Task: estimate the DFT-r2SCAN result for a Sb_Al center in zinc-blende AlP (F-43m, cubic) (neutral).
Answer: Sb-P bond length (4 nearest P atoms) 2.66 angstrom and stretching force constant between antimony and each of its 4 nearest phosphorus atoms 4.5 eV/Å²